[DD-r2SCAN] diamond cubic Si (Fd-3m), As on Si's site next to a vacancy of Si, net spin 0 μB at charge +1 and 1 μB at charge 0 (remark: such values missed their lab check): ΔE_rel at q = +1, initial geometry q = 0 = 0.13 eV, Huang–Rhys S of the final charge state +1 after a vertical transition at the geometry of charge state 0 = 11, ħω_eff, charge state q = +1, along the +1/0 configuration coordinate = 12 meV, ΔE_rel at q = 0, initial geometry q = +1 = 0.14 eV, Huang–Rhys S of the final charge state 0 after a vertical transition at the geometry of charge state +1 = 10, ħω_eff, charge state q = 0, along the +1/0 configuration coordinate = 14 meV
[HISS] corundum (Al2O3), Ru_Al, net spin 0 μB at charge -1 and 1 μB at charge -2 (remark: one charge is never the lowest (negative U); such values missed their lab check): ΔE_rel at q = -1, initial geometry q = -2 = 1.76 eV, Huang–Rhys S of the final charge state -1 after a vertical transition at the geometry of charge state -2 = 24, ħω_eff, charge state q = -1, along the -1/-2 configuration coordinate = 67 meV, ΔE_rel at q = -2, initial geometry q = -1 = 1.75 eV, Huang–Rhys S of the final charge state -2 after a vertical transition at the geometry of charge state -1 = 26, ħω_eff, charge state q = -2, along the -1/-2 configuration coordinate = 61 meV
[DFT (r2SCAN)] m-ZrO2, Te_O, on the O site with 3 Zr neighbours at a mean 2.09 Å, net spin 0 μB at charge 0 and 1 μB at charge -1 (remark: from an extrapolated curve; such values missed their lab check): ΔE_rel at q = -1, initial geometry q = 0 = 0.50 eV, Huang–Rhys S of the final charge state -1 after a vertical transition at the geometry of charge state 0 = 11
[HISS] α-quartz SiO2 (P3221), Ga_Si-H_i associate, net spin 1 μB at charge +1 and 0 μB at charge 0 (remark: from an extrapolated curve; such values missed their lab check): ΔE_rel at q = +1, initial geometry q = 0 = 1.38 eV, Huang–Rhys S of the final charge state +1 after a vertical transition at the geometry of charge state 0 = 31
[HISS] InGaZnO4 (P2/m), Os_Ga, with its cations ordered, net spin 2 μB at charge +3 and 1 μB at charge +2 (remark: such values missed their lab check): ΔE_rel at q = +3, initial geometry q = +2 = 1.03 eV, Huang–Rhys S of the final charge state +3 after a vertical transition at the geometry of charge state +2 = 26, ħω_eff, charge state q = +3, along the +3/+2 configuration coordinate = 34 meV, ΔE_rel at q = +2, initial geometry q = +3 = 1.03 eV, Huang–Rhys S of the final charge state +2 after a vertical transition at the geometry of charge state +3 = 26, ħω_eff, charge state q = +2, along the +3/+2 configuration coordinate = 35 meV
[DD-r2SCAN] 4H-SiC (P63mc), F_C-V_Si associate, on the hexagonal site of Si and the quasi-cubic site of C, net spin 2 μB at charge +1 and 1 μB at charge 0, in a metastable form at charge 0 (remark: such values missed their lab check): ΔE_rel at q = +1, initial geometry q = 0 = 0.36 eV, Huang–Rhys S of the final charge state +1 after a vertical transition at the geometry of charge state 0 = 6.0, ħω_eff, charge state q = +1, along the +1/0 configuration coordinate = 52 meV, ΔE_rel at q = 0, initial geometry q = +1 = 0.40 eV, Huang–Rhys S of the final charge state 0 after a vertical transition at the geometry of charge state +1 = 5.8, ħω_eff, charge state q = 0, along the +1/0 configuration coordinate = 61 meV
[DD-r2SCAN] wurtzite AlN, H_i, net spin 0 μB at charge +1 and 1 μB at charge 0, in a metastable form at charge +1 (remark: one charge is never the lowest (negative U); such values missed their lab check): ΔE_rel at q = +1, initial geometry q = 0 = 3.75 eV
[HISS] monoclinic HfO2 (P21/c), interstitial Cu, net spin 1 μB at charge +2 and 0 μB at charge +1 (remark: such values missed their lab check): ΔE_rel at q = +2, initial geometry q = +1 = 2.06 eV, ΔE_rel at q = +1, initial geometry q = +2 = 1.57 eV
[DD-r2SCAN] ZB GaAs, V_Ga, net spin 3 μB at charge 0 and 2 μB at charge -1 (remark: the spin is unsure; such values missed their lab check): ΔE_rel at q = 0, initial geometry q = -1 = 0.18 eV, Huang–Rhys S of the final charge state 0 after a vertical transition at the geometry of charge state -1 = 15, ħω_eff, charge state q = 0, along the 0/-1 configuration coordinate = 11 meV, ΔE_rel at q = -1, initial geometry q = 0 = 0.28 eV, Huang–Rhys S of the final charge state -1 after a vertical transition at the geometry of charge state 0 = 20, ħω_eff, charge state q = -1, along the 0/-1 configuration coordinate = 14 meV
[hybrid DFT (HSE06)] β-Si3N4, S_N, on the N site with 3 Si neighbours at a mean 1.73 Å, net spin 1 μB at charge 0 and 0 μB at charge -1 (remark: one charge is never the lowest (negative U); such values missed their lab check): ΔE_rel at q = 0, initial geometry q = -1 = 1.27 eV, Huang–Rhys S of the final charge state 0 after a vertical transition at the geometry of charge state -1 = 28, ħω_eff, charge state q = 0, along the 0/-1 configuration coordinate = 41 meV, ΔE_rel at q = -1, initial geometry q = 0 = 1.38 eV, Huang–Rhys S of the final charge state -1 after a vertical transition at the geometry of charge state 0 = 27, ħω_eff, charge state q = -1, along the 0/-1 configuration coordinate = 46 meV
[DD-r2SCAN] HfSiO4 (I41/amd), vacancy of Si, net spin 2 μB at charge 0 and 1 μB at charge -1 (remark: the same atoms are lower as another defect; such values missed their lab check): ΔE_rel at q = 0, initial geometry q = -1 = 1.45 eV, Huang–Rhys S of the final charge state 0 after a vertical transition at the geometry of charge state -1 = 42, ħω_eff, charge state q = 0, along the 0/-1 configuration coordinate = 30 meV, ΔE_rel at q = -1, initial geometry q = 0 = 1.71 eV, Huang–Rhys S of the final charge state -1 after a vertical transition at the geometry of charge state 0 = 43, ħω_eff, charge state q = -1, along the 0/-1 configuration coordinate = 36 meV
[DFT (r2SCAN)] β-Ga2O3 (C2/m), interstitial C, net spin 0 μB at charge 0 and 1 μB at charge -1, in a metastable form at charge 0 (remark: a lower electronic state was found; such values missed their lab check): ΔE_rel at q = 0, initial geometry q = -1 = 1.51 eV
[DFT (r2SCAN)] wurtzite GaN, Ti_i, net spin 0 μB at charge +4 and 1 μB at charge +3 (remark: such values missed their lab check): ΔE_rel at q = +4, initial geometry q = +3 = 0.62 eV, Huang–Rhys S of the final charge state +4 after a vertical transition at the geometry of charge state +3 = 16, ħω_eff, charge state q = +4, along the +4/+3 configuration coordinate = 34 meV, ΔE_rel at q = +3, initial geometry q = +4 = 0.70 eV, Huang–Rhys S of the final charge state +3 after a vertical transition at the geometry of charge state +4 = 18, ħω_eff, charge state q = +3, along the +4/+3 configuration coordinate = 33 meV
[HISS] Si2N2O (Cmc21), vacancy of N, net spin 0 μB at charge +1 and 1 μB at charge 0 (remark: the same atoms are lower as another defect; such values missed their lab check): ΔE_rel at q = +1, initial geometry q = 0 = 1.41 eV, Huang–Rhys S of the final charge state +1 after a vertical transition at the geometry of charge state 0 = 39, ħω_eff, charge state q = +1, along the +1/0 configuration coordinate = 31 meV, ΔE_rel at q = 0, initial geometry q = +1 = 1.55 eV, Huang–Rhys S of the final charge state 0 after a vertical transition at the geometry of charge state +1 = 39, ħω_eff, charge state q = 0, along the +1/0 configuration coordinate = 36 meV
[DD-r2SCAN] bixbyite In2O3 (Ia-3), Ni on In's site, on the In site with 6 O neighbours at a mean 2.18 Å, net spin 1 μB at charge 0 and 2 μB at charge -1 (remark: such values missed their lab check): ΔE_rel at q = 0, initial geometry q = -1 = 0.89 eV, Huang–Rhys S of the final charge state 0 after a vertical transition at the geometry of charge state -1 = 21, ħω_eff, charge state q = 0, along the 0/-1 configuration coordinate = 38 meV, ΔE_rel at q = -1, initial geometry q = 0 = 1.17 eV, Huang–Rhys S of the final charge state -1 after a vertical transition at the geometry of charge state 0 = 29, ħω_eff, charge state q = -1, along the 0/-1 configuration coordinate = 36 meV
[hybrid DFT (HSE06)] cubic diamond (C), Mo_C, net spin 1 μB at charge +1 and 2 μB at charge 0 (remark: such values missed their lab check): ΔE_rel at q = +1, initial geometry q = 0 = 0.08 eV, Huang–Rhys S of the final charge state +1 after a vertical transition at the geometry of charge state 0 = 1.3, ħω_eff, charge state q = +1, along the +1/0 configuration coordinate = 61 meV, ΔE_rel at q = 0, initial geometry q = +1 = 0.12 eV, Huang–Rhys S of the final charge state 0 after a vertical transition at the geometry of charge state +1 = 1.6, ħω_eff, charge state q = 0, along the +1/0 configuration coordinate = 76 meV
[DFT (r2SCAN)] zinc-blende SiGe, V_Si-F_i associate, an ordered alloy, net spin 0 μB at charge +1 and 1 μB at charge 0 (remark: the same atoms are lower as another defect; such values missed their lab check): ΔE_rel at q = +1, initial geometry q = 0 = 0.12 eV, Huang–Rhys S of the final charge state +1 after a vertical transition at the geometry of charge state 0 = 11, ħω_eff, charge state q = +1, along the +1/0 configuration coordinate = 12 meV, ΔE_rel at q = 0, initial geometry q = +1 = 0.11 eV, Huang–Rhys S of the final charge state 0 after a vertical transition at the geometry of charge state +1 = 9.3, ħω_eff, charge state q = 0, along the +1/0 configuration coordinate = 11 meV